Ba9Sn4O17 (space group I-4), interstitial O by r2SCAN -> E_b of one added O atom 0.60 eV, excess volume of the cell with one added O atom over the pristine cell 5.8 Å^3, M_tot(host cell + one O atom) − M_tot(host cell) 0.00 Bohr magnetons
ordered Rb0.5Na0.5CuTe (space group P-3m1, #164) by r2SCAN -> modulus of rigidity 21 GPa, modulus of elasticity in tension 51 GPa
Mg2Zn (space group Fddd), slab: large by r2SCAN (remark: +0.74 eV and +0.66 eV on other faces) -> r²SCAN adsorption energy difference ΔE_H* − ΔE_N* 0.35 eV
ordered Ba0.5Sr0.5SnSe2(1 0 0) surface (space group P2, #3) by r²SCAN+rVV10 -> VBM depth below vacuum 4.88 eV
KSr7As3Te3 (space group R3, #146) by r²SCAN+rVV10 -> cell volume per atom 32.5 Å^3/atom
Pd4Se (space group P-42_1c, #114) by r2SCAN -> ΔH_f -0.17 eV atom⁻¹
Ti2V5W5Cd6 (space group P4mm, #99) by r2SCAN -> cell volume per atom 16.9 Å^3/atom
CaGd3Tb4N8 (space group Cmmm, #65) by r2SCAN (remark: 4f moments left out) -> magnetization M 1.25 μB/atom
Ti2Mo2Rh2C2N (space group P6_3mc, #186), nonmagnetic calculation by r2SCAN -> ΔH_f -0.75 eV atom⁻¹
pyrite-type PtSb2 by HSE06 -> calculated E_g (direct) 0.32 eV, calculated band gap with SOC 0.12 eV [observed: smallest direct gap 0.4 eV, band gap 0.1 eV (indirect, approximate, optical absorption)]
Pd6Au3H (space group Pmmn, #59) by r2SCAN -> bulk modulus 168 GPa
Hf3Ta3C5 (space group Cm, #8) by r2SCAN -> cell volume per atom 12.8 Å^3/atom